{"compound": "Mg2ScTaO6", "space_group": "R3, rhombohedral", "method": "HSE06", "calculated VBM–CBM gap [eV]": 5.82}
{"compound": "Li3TaS4", "space_group": "Pmmm, orthorhombic", "method": "PBE", "calculated VBM–CBM gap [eV]": 0.00}